{"formula": "PdIr2Si2", "sg": "C2/m", "xc": "PBEsol", "DOS within ~0.4 eV of E_F [states/eV per atom]": 0.448}
{"formula": "ordered Sn0.5Ge0.5", "sg": "R3m", "case": "neutral Ge monovacancy (site 1 of 4), 32-atom cell", "xc": "r2SCAN", "average outward relaxation of the first-neighbor shell around the defect [angstrom]": -0.204, "maximum atomic displacement in the host lattice [angstrom]": 0.453}
{"formula": "Mg2AuSn(110)", "sg": "P4/mmm", "case": "6.9 Å film", "xc": "r2SCAN", "surface energy γ [J/m^2]": 0.73}
{"formula": "Ti3Se2", "sg": "I4/mmm", "xc": "rVV10", "lowest ω_opt(Γ) (< 0 if imaginary) [1/cm]": 80.49}
{"formula": "CaMg3Ti4O12", "sg": "Pm", "xc": "HSE06", "mass density [g/cm^3]": 4.053, "mean NN distance [angstrom]": 1.942, "lattice constant a [angstrom]": 5.141, "cell parameter along the b axis [angstrom]": 7.452, "lattice parameter c [angstrom]": 5.310, "β (conventional cell) [deg]": 91.00}
{"formula": "BaAu3Si", "sg": "I4mm", "case": "Pt substituting for Au (9-fold site), 1 in 15", "xc": "HSE06", "DOS within ~0.4 eV of E_F [states/eV per atom]": 0.346}
{"formula": "Pd4Hg3", "sg": "Immm", "xc": "r2SCAN", "Θ_D (elastic) [K]": 184.6}
{"formula": "Y2RuAgC", "sg": "P4/mmm", "case": "Ta at the Y position, 1 in 12", "xc": "BLYP", "DOS within ~0.4 eV of E_F [states/eV per atom]": 0.461}
{"formula": "PbCuF4(010)", "sg": "C2/m", "case": "8.6 Å film", "xc": "r2SCAN", "VBM depth below vacuum [eV]": 7.82}
{"formula": "Hf3N2(10-11)", "sg": "R-3c", "case": "9.1 Å film", "xc": "SevenNet-l3i5 (machine-learned potential)", "surface energy γ [J/m^2]": 1.31}
{"formula": "K2CaBr4", "sg": "C2/m", "case": "(100) surface, 18.3 Å film", "xc": "r2SCAN+D3(BJ)-ATM", "surface energy γ [J/m^2]": 0.22}
{"formula": "HgSn3SbP(010)", "sg": "P21/m", "case": "4.0 Å film", "xc": "HSE06", "remark": "doubtful: this k-mesh is coarse for a metal", "CBM depth below vacuum [eV]": 4.23}
{"formula": "W5Ag2(110)", "sg": "C2/m", "case": "13.1 Å film", "xc": "EAM (force field)", "surface energy γ [J/m^2]": 2.34}
{"formula": "In2CuMnS4", "sg": "I-42m", "case": "Al at the Mn position, 1 in 4", "xc": "vdW-DF-cx", "remark": "doubtful: it includes the strain energy of another functional's geometry", "substitution energy E_sub [eV]": -0.22}
{"formula": "PtPd4(110)", "sg": "I4/m", "case": "13.0 Å film", "xc": "r2SCAN+D3(BJ)-ATM+SOC", "DOS within ~0.2 eV of E_F [states/eV per atom]": 1.742}
{"formula": "palmierite-type Ba3Nb2O8", "sg": "R-3m", "case": "Sr at the Ba position (4-fold site), 1 in 6", "xc": "PET-OMat-S (machine-learned potential)", "substitution energy E_sub [eV]": 0.09}
{"formula": "Mn2Pt9Pd", "sg": "P4/mmm", "case": "neutral Pd monovacancy, 48-atom cell", "xc": "r2SCAN", "average outward relaxation of the first-neighbor shell around the defect [angstrom]": -0.057, "maximum atomic displacement in the host lattice [angstrom]": 0.059}
{"formula": "Y3TiGa12", "sg": "P4/mmm", "case": "neutral N at an interstitial site, 32-atom cell", "xc": "r2SCAN", "DOS within ~0.4 eV of E_F [states/eV per atom]": 0.385}
{"formula": "Cd2ZnS2Te", "sg": "P3m1", "case": "neutral Cd monovacancy (site 1 of 4), 36-atom cell, from the pure elements", "xc": "MACE-MPA-0+D3(BJ) (machine-learned potential)", "defect formation enthalpy ΔH_f [eV]": 2.80}
{"formula": "Li2UN2", "sg": "P-3m1", "case": "(11-20) surface, 8.6 Å film", "xc": "HSE06", "total magnetic moment per atom [Bohr magnetons per atom]": 0.40}
{"formula": "double perovskite Ca2CoWO6", "case": "neutral Co monovacancy, 40-atom cell, from the pure elements", "xc": "r2SCAN", "remark": "doubtful", "defect formation enthalpy ΔH_f [eV]": 3.00}
{"formula": "Fe3As", "sg": "Pm-3n", "case": "Pb at the As position, 1 in 8", "xc": "PBEsol", "lattice constant a [angstrom]": 4.580, "avg. dopant–NN distance (12 neighbors) [angstrom]": 2.676, "volumetric strain based on volume per atom [%]": 2.647}
{"formula": "ordered CdS0.25Te0.75", "sg": "Pmm2", "case": "Al at the Cd position (next to 4 Te), 1 in 16", "xc": "rMS-RPBEl", "remark": "doubtful: it includes the strain energy of another functional's geometry", "substitution energy E_sub [eV]": 0.68}
{"formula": "Cu2O3(010)", "sg": "Fdd2", "case": "11.9 Å film", "xc": "HSE06", "CBM depth below vacuum [eV]": 6.45}